Computed values

When the etch step (*N)2(*NH)Si(OH) + HF(g) + HF(g) → (*N)2SiF(OH)···*NH2 + HF(g) (HF adding across the Si-N back bond (to *NH), with a second HF as the proton's relay) on (0001) surface of β-Si$_{3}$N$_{4}$ terminated by OH (6.0 nm⁻²) and NH (6.0 nm⁻²) (1.50 nm² cell) is calculated with HSE06-D3(BJ)//r2SCAN+rVV10 with a ωB97M-V cluster correction (remark: r2SCAN+rVV10 missed its lab check on barriers; a higher saddle may lie on the way; the surface is metastable, as it has a lower form), the activation barrier (from the adsorbed state) is 0.97 eV, the transition-state energy (relative to the separated reactants) is -0.11 eV, the reverse barrier (from an intermediate) is 0.71 eV and the overall barrier (largest rise from any state to a later one, desorption included) is 1.54 eV.

We ran ωB97M-V//r2SCAN+rVV10 on the etch step (*O)3SiF + HCl(g) → (*O)2SiClF + *OH (HCl breaking the Si-O back bond) on amorphous SiO$_{2}$ surface bearing 4.1 OH per square nanometre (at a site where one Si atom starts bonded to F at 1.59, O at 1.60, O at 1.63, O at 1.63 Å, 1.45 nm² cell) (remark: r2SCAN+rVV10 missed its lab check on barriers; one patch of a glass that a learned potential made; one site of one small amorphous model; the reference surface relaxed to a lower form; the surface is metastable, as it has a lower form) and found that its activation barrier (from the adsorbed state) is 1.42 eV, its transition-state energy (relative to the separated reactants) is 1.05 eV and its reverse barrier is 1.56 eV.

When the etch step *PtCl2 + *Cl → PtCl3(g) (the Pt is an adatom, and takes Cl from the terrace) on Pt(111) with 0.9 Cl per nm² on its terrace (1.07 nm² cell) is calculated with rev-vdW-DF2//r2SCAN+rVV10 (remark: not checked against measurements; a higher saddle may lie on the way; its electronic state is in doubt), the activation barrier is 0.51 eV and the reverse barrier (from the adsorbed products) is 0.52 eV.

We ran ωB97M-V//r2SCAN+rVV10 on the reaction WCl5 → WCl4* + Cl* on a-Al$_{2}$O$_{3}$ slab with 7.2 surface OH per nm² (1.11 nm² cell) (remark: r2SCAN+rVV10 missed its lab check on barriers; a higher saddle may lie on the way; an unconfirmed saddle; includes a surface proton's move; one patch of a glass that a learned potential made; other bonds change too; the adsorbed molecule has a nearly broken bond; the slab has a lower form) and found that its activation barrier (from the adsorbed state) is 0.41 eV.

We ran optB88-vdW//r2SCAN+rVV10 on the reaction N-H* + Ru(cymene)(chd) → N-Ru(chd)(cymene·H)* (Ru(cymene)(chd) = (1,3-cyclohexadiene)(p-cymene)ruthenium) on AlN(0001) with a mixed 3:1 NH$_{2}$:NH$_{3}$ termination, one group on every top Al atom (1.00 nm² cell) (remark: r2SCAN+rVV10 missed its lab check on barriers; a lower path may exist; crowded by its periodic images; the polar slab has an unscreened field) and found that its activation barrier (from the adsorbed state) is 2.51 eV and its transition-state energy (relative to the separated reactants) is 1.38 eV.

When the reaction GeH4(g) + Cl* → H* + GeH3Cl(g) (exchange with a surface group; the two bonds swap partners) at a surface Si atom on Si(001)-(2×1):Cl at an in-plane strain of −1.5% (2.29 nm² cell) is calculated with RPBE//r2SCAN+rVV10 (remark: not checked against measurements), the activation barrier (from the adsorbed state) is 2.18 eV, the transition-state energy (relative to the separated reactants) is 2.25 eV and the reverse barrier (from the adsorbed products) is 1.12 eV.

When the reaction MoCl5 → MoCl4* + Cl* at a full inhibitor layer of butyl(dimethylamino)dimethylsilane (bound by SiMe2(nBu)(NMe2) → SiC8H20N* + ½ H2; 2.0 per nm²), less one molecule per cell, on clean tungsten (110) surface (1.48 nm² cell) is calculated with rev-vdW-DF2//r2SCAN+rVV10 (remark: not checked against measurements; from a constrained structure, not a true saddle; its electronic state is in doubt), the activation barrier (from the adsorbed state) is 0.37 eV.

When the ligand transfer O* + Hacac → O-H* + acac*, which hands acac to a top Y atom (originally bonded to 5 O) on bare bixbyite-type Y$_{2}$O$_{3}$(111) (1.94 nm² cell) is calculated with ωB97M-V//r2SCAN+rVV10 (remark: not checked against measurements; a lower path may exist), the activation barrier (from the adsorbed state) is 0.16 eV, the transition-state energy (relative to the separated reactants) is -1.57 eV and the reverse barrier is 1.17 eV.

When the ligand transfer F* + AlCl(CH3)2 → CH3* + AlFCl(CH3), which hands CH3 to a top In atom (originally bonded to 6 F) on (01$\bar{1}$2)-oriented InF$_{3}$ surface (1.17 nm² cell) is calculated with rev-vdW-DF2//r2SCAN+rVV10 (remark: r2SCAN+rVV10 missed its lab check on barriers), the activation barrier (from the adsorbed state) is 0.28 eV, the transition-state energy (relative to the separated reactants) is -1.67 eV, the reverse barrier (from the adsorbed products) is 0.38 eV and the overall barrier (largest rise from any state to a later one, desorption included) is 1.47 eV.

When the reaction O-H* + Si2Cl6 → O-Si(SiCl3)Cl2* + HCl (first ligand exchange; SiCl3 = trichlorosilyl) on hydroxylated monoclinic HfO2(-111), with 2.3 terminal OH and 2.3 bridging OH per nm² (1.31 nm² cell) is calculated with RPBE//r2SCAN+rVV10 (remark: r2SCAN+rVV10 missed its lab check on barriers; a higher saddle may lie on the way; the saddle may be that of another motion), the activation barrier (from an intermediate) is 0.76 eV, the transition-state energy (relative to the separated reactants) is 0.75 eV, the reverse barrier (from an intermediate) is 1.44 eV and the overall barrier (largest rise from any state to a later one, desorption included) is 0.76 eV.

We ran rev-vdW-DF2//r2SCAN+rVV10 on the reaction H(g) + H* → H2(g) (abstraction by a radical) at a surface N adatom on H-covered 2×2 GaN(0001) with adsorbed N adatoms (1.05 nm² cell) (remark: r2SCAN+rVV10 missed its lab check on barriers) and found that its activation barrier (from the adsorbed state) is 0.18 eV, its transition-state energy (relative to the separated reactants) is 0.12 eV, its reverse barrier (from the adsorbed products) is 0.11 eV and its overall barrier (largest rise from any state to a later one, desorption included) is 0.18 eV.

We ran HSE06-D3(BJ)//r2SCAN+rVV10 with a ωB97M-V cluster correction on the etch step (*Ge)(*GeH)(*Si)Si(OH) + HF(g) + H2O(g) → (*GeH)(*Si)SiF(OH) + *GeH + H2O(g) (HF breaking the Si-Ge back bond, with H2O as the proton's relay) on Si$_{0.5}$Ge$_{0.5}$(100) surface with OH on the Si atom and H on the Ge atom of every dimer, on alternating sides of the dimer row (at the Si that starts bonded to O at 1.66, Si at 2.36, Ge at 2.39 and Ge at 2.47 Å, whose 2.39 Å bond breaks, 1.22 nm² cell) (remark: r2SCAN+rVV10 missed its lab check on barriers; one random arrangement of the alloy) and found that its activation barrier (from the adsorbed state) is 2.24 eV, its transition-state energy (relative to the separated reactants) is 1.12 eV and its reverse barrier (from the adsorbed products) is 2.29 eV.

When the reaction SiHCl3(g) → SiHCl2* + Cl* (dissociative adsorption; SiHCl2 goes to the P atom and Cl to the Si atom) at the two atoms of one dimer (bare Si and bare P) on otherwise H-terminated Si(001)-(2×1) (2.36 nm² cell) is calculated with HSE06-D3(BJ)//r2SCAN+rVV10 (remark: r2SCAN+rVV10 missed its lab check on barriers; the saddle covers only part of the step), the activation barrier (from the adsorbed state) is 0.53 eV, the transition-state energy (relative to the separated reactants) is -0.02 eV and the overall barrier (largest rise from any state to a later one) is 0.53 eV.

We ran rev-vdW-DF2//r2SCAN+rVV10 on the reaction NH3(g) + CH3* → NH2* + CH4(g) (exchange with a surface group; the molecule's H atom bonds to the surface group's C atom, and the rest of the molecule stays on the surface) at a surface Ga atom on H-passivated In$_{0.25}$Ga$_{0.75}$N(0001), except at the reaction site (H on three top atoms in four, a neighbouring Ga bears H, 1.11 nm² cell) (remark: not checked against measurements; one random arrangement of the alloy) and found that its activation barrier (from the adsorbed state) is 1.41 eV, its transition-state energy (relative to the separated reactants) is -0.14 eV and its reverse barrier (from the adsorbed products) is 0.43 eV.

When the reaction RuCpEt(CO)2 → Ru(C5H5)(CO)2* + Et* (RuCpEt(CO)2 = dicarbonyl(cyclopentadienyl)(ethyl)ruthenium) on bare Cu(111) (0.88 nm² cell) is calculated with rev-vdW-DF2//r2SCAN+rVV10 (remark: r2SCAN+rVV10 missed its lab check on barriers; a lower path may exist; the saddle may be that of another motion), the activation barrier (from the adsorbed state) is 0.98 eV and the transition-state energy (relative to the separated reactants) is 0.36 eV.

We ran r2SCAN+rVV10 on the etch step NF3(g) → F (on 1 Ru) + NF2 (on 1 Ru) (NF3 breaking its N-F bond) on clean (10$\bar{1}$0) surface of ruthenium (0.92 nm² cell) (remark: not checked against measurements; no saddle was found; r2SCAN+rVV10's magnetism here may be an artefact) and found that its activation barrier (from the start of the path) is 0.00 eV.